First-principles data

Task: estimate the HSE result for the (110) facet of Ga2SSi in I-42d (film 9.8 angstroms in thickness).
Answer: calculated minimum vertical band gap 1.533 eV

Q: What does HSE give for the neutral O vacancy (V(O)) (site 4 of 8) in quadruple perovskite BiMn7O12 in Cm (40-atom host supercell)?
A: The net magnetic moment of the simulation cell (spin only) is 57.97 Bohr magnetons and the maximum atom-resolved spin moment is 4.154 Bohr magnetons.

Q: What does HSEsol give for the (010) facet of BeK2O2 in P2_1/c (film 5.7 angstroms in thickness)?
A: The electron affinity is 0.6 eV.

Task: estimate the MGGAC result for the (110) facet of Hf2Ir3Mg in P4/mmm (film 8.9 angstroms in thickness) (remark: doubtful).
Answer: electronic density of states near the Fermi level (within about 0.2 eV) 0.438 states/eV per atom

Task: estimate the r²SCAN result for Fe substituting for Ru in Ca2RuIr3Si4 in P-4m2 (1 in 4).
Answer: substitutional energy 1.5 eV

Q: What does r²SCAN give for Hg2MgSSeTe in P1?
A: The elastic Debye temperature θ_D is 167.4 K.

Task: estimate the r²SCAN result for a neutral Hg vacancy (site 1 of 3) in Hg3Zn5S8 in Pm (32-atom cell, from the pure elements).
Answer: defect formation energy 2.7 eV

Task: estimate the r²SCAN result for Cs2H6Si in P-3m1.
Answer: mean atomic volume 16 A^3/atom

Q: What does r²SCAN give for the (100) surface of IrRhGe4 in I41/amd (8.3 Å film)?
A: The electronic density of states near the Fermi level (within about 0.2 eV) is 0.481 states/eV per atom.

Task: estimate the optB88-vdW result for a neutral native Ca interstitial (Ca(i)) in CaI2 in R-3m (36-atom host supercell) (remark: doubtful).
Answer: net magnetic moment of the simulation cell (spin only) 0.319 Bohr magnetons and maximum atom-resolved spin moment 0.039 Bohr magnetons

Q: What does HLE16 give for FKSe2Zr in P2_1/m (remark: doubtful)?
A: The hole effective mass (harmonic mean over directions) is 0.581 m0.

Task: estimate the GGA-PBEsol result for O5Sc6 in C2/m.
Answer: E_f -2.8 eV/atom

Task: estimate the HSE result for RuSn2 in I4/mcm.
Answer: electronic density of states near the Fermi level (within about 0.2 eV) 0.468 states/eV per atom

Task: estimate the DFT-LDA result for NaCr3O8 in C2/m.
Answer: maximum atom-resolved spin moment 2.670 Bohr magnetons

Task: estimate the GGA-PBEsol result for the (100) facet of Al3GaLa in I4mm (film 4.3 angstroms in thickness).
Answer: electron work function 4.1 eV

Task: estimate the GGA-PBEsol result for a substitutional P impurity at the O site (P(O)) (site 2 of 3) in huntite C4CaMg3O12 (site fraction 1/24).
Answer: net magnetic moment of the simulation cell (spin only) 1 Bohr magnetons and maximum atom-resolved spin moment 0.224 Bohr magnetons